Calculated properties

formula  symmetry  system  theory  remark  result
conversion of 5 Ti(CH3)Cl3 and 27 SiHCl3 gas molecules into one formula unit of solid Ti5Si3 plus 24 SiCl4, 11 H2 and 5 CH4 in the gas phase  -  -  optB88-vdW//rev-vdW-DF2  this method missed its lab check, putting depositions too far uphill  reaction energy without zero-point or thermal corrections -1.21 eV; free energy of reaction, ΔGr, at 200 °C and a partial pressure of 1 bar for each gas -2.38 eV; free energy of reaction, ΔGr, at 300 °C and a partial pressure of 1 bar for each gas -2.62 eV; free energy of reaction, ΔGr, at 400 °C and a partial pressure of 1 bar for each gas -2.86 eV
Al6Re  Cmcm  0.2 at.% excess Al  PBEsol + transition-state theory with r2SCAN vibrations  the same calculation in r2SCAN missed its lab check on diffusion in compounds; a lower path may exist; may not be converged with the cell's size  Arrhenius activation energy of the b-axis mass-transport diffusion coefficient of complete formula units (not a tracer coefficient) at 300 °C 4.19 eV; log10[Df.u. (cm² s⁻¹)] for net mass transport, not tracer diffusion, at 100 °C, ∥ b -58.0; log10[Df.u. (cm² s⁻¹)] for net mass transport, not tracer diffusion, at 300 °C, ∥ b -38.3; log10[Df.u. (cm² s⁻¹)] for net mass transport, not tracer diffusion, at 400 °C, ∥ b -32.8
α-MoTe2  -  K atom occupying a Mo lattice site, Δμi = 0 for all elements, relative to the elemental phases  rev-vdW-DF2 with HSE06 band edges  not checked against measurements  defect formation energy at mid-gap 3.60 eV; favored charge state for the Fermi level at the gap center -1 e
antiparallel bilayer of Sb2Te3 in AbCaB CbAcB stacking  -  anion positions in capital letters, lowest atomic plane first  r2SCAN+rVV10  -  vdW gap d_vdW (atomic plane to atomic plane) 3.097 Å; rigid-layer shear mode frequency 11.7 cm^-1; interlayer breathing frequency ωLB in the rigid-layer model 19.4 cm^-1
free-standing (011) slab of polar orthorhombic (Pca21) Hf0.5Zr0.5O2 with 8 cation layers  -  polar axis [001], Hf planes alternating with Zr planes, adsorbed Cl⁻ (positive face) and H⁺ (negative face), each at a coverage of 1 per 37 Å²  PBEsol on r2SCAN+rVV10 geometries  not checked against measurements; the bare film is only metastable  reaction energy ΔE per +/− charge pair deposited on the surfaces of the adsorbate-free slab, with HCl as reactant (negative if downhill) -2.995 eV
TaB2  P6/mmm, #191  O interstitial defect, most stable position, O coordination: 2 B, O source: O2(g)  r2SCAN+rVV10 on rescaled r2SCAN geometries  not checked against measurements; the real crystal is probably full of vacancies, unlike this ideal one  dissolution energy neglecting zero-point vibrations 1.42 eV; solution energy with zero-point vibrational energy (ZPVE) evaluated at the r2SCAN level 1.50 eV
adsorbate-free Ge(001)-(2×1)  -  reaction H2O(g) → OH* + H* (dissociative adsorption; OH goes to the Sn atom and H to the Ge atom) at neighbouring atoms of two dimers in one row (bare Ge and bare Sn), 2.56 nm² slab cell  r2SCAN+rVV10  this method missed its lab check on barriers  activation barrier relative to the adsorbed state 0.88 eV; TS energy vs. separated reactants 0.20 eV; activation energy for the back reaction 0.95 eV
amorphous gallium-zinc oxide (5:1 Ga:Zn)  -  O atom (neighbours Ga at 1.81 Å (which has 4 O), Ga at 1.83 Å (4 O), Ga at 2.23 Å (5 O)), defect-free, melt-quenched sample 6, broadened by 1 eV, energy scale aligned to the experimental peak of ZnO  LAK with a full core hole on r2SCAN geometries  not checked against measurements; a learned potential made the glass  O K-edge absorption cross section at the 1st of 3 peaks 1.00 Mb; oxygen K-edge photoabsorption cross section at peak 2 of 3 0.90 Mb; σ_peak (O K-edge XAS, peak 3 of 3) 0.58 Mb
alpha-GaN  -  S–Cd defect pair (S_{N}–Cd_{Ga}), charge 0, atom: S with 3 Ga at 2.22 to 2.23 Å and 1 Cd at 2.42 Å, part of the defect  PBEsol ΔSCF on r2SCAN geometries  such values missed their lab check, which had only other elements  S 2p core-level shift with respect to S_N in the +1 charge state -0.72 eV
interfacial Zn at coincident Rh(111)/TiN(001)  -  1 solute per 1.00 nm², 16:11 surface unit cell match, twist angle 4.3°, TiN strain 2.4% and -0.8%  r²SCAN  not checked against measurements; an idealized interface, with no sites tried inside the TiN; the host has moments that may be an artifact  E_seg^FS, solute from a bulk substitutional site in Rh to the TiN fracture surface (negative = binding) 1.83 eV
α-Al2O3  -  F–Ca defect pair (F_{O}–Ca_{Al}), charge +1, spin 1/2, about C1 symmetry, nucleus: Ca with 5 O at 2.07 to 2.30 Å and 1 F at 2.10 Å, part of the defect, 4.06 Å from the atom with the most spin  DD-PBE0 on HSE06 geometries  -  N↑ − N↓ in the atom's Voronoi cell 0.013 electrons
amorphous indium-gallium oxide (3:1 In:Ga)  -  O atom (bonded to 3 In; to 3 In and 1 Ga without the defect; 2.46 Å from the defect) at an O vacancy (charge +2; the missing O was bonded to 4 In; nearest metals In at 2.5 Å, In at 2.6 Å, In at 2.7 Å, In at 2.8 Å and Ga at 2.9 Å)  r²SCAN  not checked against measurements; a learned potential made the glass; without the cell's charged background, about 0.2 eV higher per unit of positive charge; with the core hole its sign may differ  O 1s binding energy shift in the initial-state approximation, relative to the O mean in the pristine film -0.40 eV; initial-state oxygen 1s core-electron binding energy minus that of the same atom without the defect 0.06 eV
diamond (C)  -  NV center (V_{C}–N_{C}), total magnetization (μB): 1 for q = 0, 2 for q = -1  HISS  may be a broken-symmetry spin state; such values missed their lab check  spectral width of the emission at T = 0 K (e⁻ capture, initial q = 0) 0.23 eV; emission bandwidth at 0 K for hole capture by a center of charge -1 0.25 eV
reaction Ni(CO)4* → Ni(CO)3* + CO* on Ni-terminated δ-Ni2Si(100) (axes b < a < c) precovered with 7.6 H per nm²  -  simulation cell of 1.05 nm² in the surface plane  harmonic transition-state theory on RPBE//rev-vdW-DF2  the barrier may be too high, as the path starts above the reactants' lowest state; the layer rearranges into a higher form than its reference, and a lower one may exist; may be too fast, as any rise to the separated fragments isn't counted  decadic logarithm of the reactive sticking coefficient at 300 °C in the absence of blocking by the layer -4.3
the transition state for diffusion of F into the Nb(110) surface  -  1.6 F atoms/nm², between its most stable site on the surface and that up to 2.15 Å deep  rev-vdW-DF2  -  maximum displacement of the host atoms 0.46 Å; elastic energy of the host crystal 1.54 eV
diffusion of the interstitial N along the (131) twin boundary in C54 TiSi2  -  with a the shortest axis and c the longest  GGA-PBEsol  not checked against measurements  energy barrier to migration along [10-1] 1.67 eV; in-plane diffusion barrier ⊥ [10-1] 1.82 eV; minimum migration barrier over directions, relative to the bulk value 0.86 eV; migration barrier in the easiest direction minus the bulk's, plus the segregation energy -0.24 eV
amorphous In-Ga-Zn-O (In:Ga:Zn = 1:1:4)  -  O atom (bonded to 2 Ga and 1 Zn; 3.82 Å from the defect) at an O vacancy with one H 4.2 Å away (charge -1; as H on metal; the missing O was bonded to 1 In and 3 Zn; the metals nearest to the vacant site are Ga at 1.5 Å, In at 1.8 Å, Zn at 2.5 Å, Zn at 2.6 Å and Zn at 3.3 Å)  r²SCAN  not checked against measurements; a learned potential made the glass; metals trap two of the electrons, and in HSE06 such forms are almost never as stable as charge +1; without the cell's charged background, about 0.2 eV higher per unit of positive charge; with the core hole its sign may differ  O 1s binding energy shift in the initial-state approximation, relative to the O mean in the pristine film 0.15 eV; initial-state oxygen 1s core-electron binding energy minus that of the same atom without the defect -0.08 eV
gas-phase dissociative ionization e⁻ + WO2(OMe)2 → WO(OMe)2 + O⁺ + 2 e⁻  -  -  CCSD(T)//ωB97X-D3(BJ)  not checked against measurements  thermochemical onset at 0 K 20.40 eV
bare β-Si3N4(10-10)  -  C atom (in CH3In; bonded to 3 H and In) of reacted InMe3 (split into CH3In (on N) and 2 × CH3 (on Si)), coverage 0.76 per nm²  HSE06 ΔSCF on r2SCAN+rVV10 geometries  its lab check passed, but had no case like this; other products may be lower  EB(C 1s) (adsorbate-free surface E_vac = 0, calibrated to one experimental line) 290.90 eV
Ta_2 cluster on α-cristobalite SiO2(101) (2.4 OSiMe3/nm², 2.4 OH/nm²)  -  lowest-energy structure found, unreacted with the surface  rev-vdW-DF2  the same calculation in r2SCAN+rVV10 missed its lab check; may include a change of the surface itself; an atom lies within the surface; rests on an intact structure that is metastable against reacting with the surface; the flat form isn't level  formation energy per atom with respect to bulk metal 5.09 eV; per-atom atomization energy of the supported cluster, to free atoms and the bare surface 3.17 eV
tetragonal rutile SnO2  -  Ga atom occupying a Sn lattice site, total magnetization (μB): 1 for q = 0, 0 for q = -1  HSE06 + one-dimensional multiphonon theory  the carrier changes its orbital on the way; from an extrapolated curve; near or past the s-wave limit, so it only shows fast capture; such values missed their lab check badly, and real capture can be far faster  direct MPE hole capture cross section at 300 K (initial charge -1) 5e-13 cm²; direct MPE hole capture cross section at 150 K (initial charge -1) 7.7e-13 cm²; direct MPE hole capture cross section at 450 K (initial charge -1) 3.9e-13 cm²; direct multiphonon hole capture coefficient at 300 K for the defect in charge state -1 5e-06 cm³/s; activation energy of the hole capture cross section near 300 K for charge state -1 -0.02 eV
HfS2:Br (space group P-3m1) with Br substituting 2.08% of S, [Br_S] = 6.2×10²⁰ cm⁻³  -  layered bulk, periodic dopants (q = 0), undoped r2SCAN+rVV10 cell, w/o SOC  HSE06 on r2SCAN+rVV10 geometries  not checked against measurements  VBM shift upon doping, with host-core alignment -0.056 eV; spectral weight PKm(k) of the valence band edge state 98 %; Br contribution to the valence band maximum 1.1 %; ΔE_CBM (doped minus undoped, host cores aligned) -0.049 eV; retained spectral weight at the conduction band minimum (CBM) 89 %; projection of the CBM state onto Br 0.2 %
the gas-phase ligand exchange Co(acac)2 + Si2H6 → CoH(acac) + CH3C(O)CHC(CH3)OSiH2SiH3  -  acac: acetylacetonate  ωB97M-V//ωB97X-D3(BJ)  -  Eckart transmission coefficient for the highest-energy transition state at 100 °C 1; Eckart transmission coefficient for the highest-energy transition state at 200 °C 1; Eckart transmission coefficient for the highest-energy transition state at 300 °C 1; Eckart transmission coefficient for the highest-energy transition state at 400 °C 1
amorphous In-Ga-Zn-O (In:Ga:Zn = 1:3:2)  -  H atom (of a hydroxyl; nearest O at 0.973 and 2.22 Å; its O has Ga at 1.98 Å (which has 3 O), Ga at 2.14 Å (5 O), In at 2.26 Å (5 O)) at interstitial H (charge -1; as a hydroxyl; nearest metals Ga at 2.4 Å, Ga at 2.7 Å, Ga at 2.7 Å, Zn at 2.7 Å and Zn at 2.7 Å)  r²SCAN  such values missed their lab check, which had only other elements; a learned potential made the glass; metals trap two of the electrons, and in HSE06 such forms are almost never as stable as charge +1; includes a lasting rearrangement of the glass  ²H QCC (C_Q) 0.274 MHz; asymmetry parameter of the nuclear quadrupole interaction 0.03
reaction Sc(MeCp)3* → Sc(cyclo[C(CH2)CHCHCHCH])(MeCp)2* + H* on Al/Sc-terminated Al3Sc(111) precovered with 6.9 H per nm²  -  simulation cell of 2.03 nm² in the surface plane  harmonic transition-state theory on r2SCAN+rVV10//rev-vdW-DF2  the same calculation in rev-vdW-DF2 missed its lab check on clean surfaces' barriers; the surface itself rearranges; the barrier may be too high, as the path starts above the reactants' lowest state; the search may have missed a lower arrangement of the layer; may be too fast, as any rise to the separated fragments isn't counted  log₁₀ of the forward rate constant kf (s⁻¹) at 200 °C -0.1; log₁₀ of the forward rate constant kf (s⁻¹) at 300 °C 2.2; log₁₀ of the forward rate constant kf (s⁻¹) at 400 °C 3.8
2H-MoTe2 (P63/mmc) with a substitutional S_Te density of 5.4×10²⁰ cm⁻³ (2.08% of the Te sublattice)  -  layered bulk, periodic dopants (q = 0), undoped r2SCAN+rVV10 cell, w/o SOC  TASK on r2SCAN+rVV10 geometries  the same calculation in HSE06 missed its lab check  calculated dopant-induced band-gap change ΔEg between host-derived band edges -0.020 eV
monoclinic ZrO2  -  O–Nb defect pair (O_{i}–Nb_{Zr}), charge -2, spin 1/2, about C1 symmetry, nucleus: O with 2 Zr at 2.03 to 2.13 Å and 1 Nb at 2.06 Å, 2.06 Å from the atom with the most spin  HSE  -  isotropic hyperfine interaction with the oxygen-17 nucleus 3.06 MHz; ¹⁷O dipolar hyperfine coupling T (A∥ = a_iso + 2T) -4.18 MHz; nuclear quadrupole coupling constant of ¹⁷O -1.73 MHz; nuclear quadrupole coupling asymmetry η 0.78; N↑ − N↓ in the atom's Voronoi cell 0.037 electrons; integrated p spin density inside the atomic PAW sphere 0.008 electrons
porous organosilicate glass (SiCOH) with two methyl groups to three Si (modelled as Si27C18O45H54)  -  reaction Si-O + H2S → Si-SH + H-O of one molecule with one Si-O bond, at one 1.63 Å bond picked for a low transition state, with the attacked Si bonded to 3 O and 1 C, and the leaving O to 2 Si at an angle of 144° to the bond  transition-state theory on r2SCAN+rVV10  not checked against measurements; the glass is a bond-switching model; may be several orders of magnitude too high; rough, as the saddle's unstable mode wasn't resolved; no tunnelling or back reaction  decadic logarithm of the rate coefficient in s⁻¹ for a molecule in the site neighbouring the bond at 25 °C -18.0; log₁₀ of the pseudo-first-order rate constant per bond in s⁻¹, in equilibrium with gas at 1 bar and 25 °C -21.6
gas-phase ligand exchange TaH3Cp2 + AlCl3 → TaH3CpCl + AlCpCl2  -  -  PW6B95-D3(BJ)//ωB97X-D3(BJ)  not checked against measurements  relative enthalpy ΔH of the singlet TS in step 1 of 2 at 298 K (separated reactants as zero) 76.8 kJ/mol
clean MgO(100)  -  ordered monolayer of the phosphonic acid C8H19O3P (R-PO(OH)2 → RPO3H* + H*, R = octyl, H* on a surface anion), Γ = 3.25 molecules nm⁻², 2/cell  rev-vdW-DF2  this kind of calculation missed its lab check; such changes were mostly too negative  surface-dipole contribution to the work function change on coating (vacuum-level step, no band bending) 0.98 eV
Si4O5N2 (amorphous)  -  reaction Si-O + HCl → Si-Cl + H-O of one molecule with one Si-O bond, for one 1.63 Å Si–O bond selected for low transition-state energy, attacked Si coordinated by 3 O and 1 N, leaving O by 2 Si, Si–O–Si angle 131°  r2SCAN+rVV10  a learned potential made the glass; the attacked bond doesn't fully break  zero-point energy correction to the reaction energy (relative to the free gas and the empty glass) 0.14 eV
adsorbed cyclo-CCH2CH2CHCHCHCH2CH on the (100) surface of iridium  -  -  rev-vdW-DF2  this method missed its lab check  E_form using CH4 gas and H2 gas as references 5.80 eV